- bilayer with calcium iodide on top of cadmium iodide: r²SCAN+rVV10 E_b 8.14 meV/Å², d_int 3.86 Å, interface dipole -0.0114 eV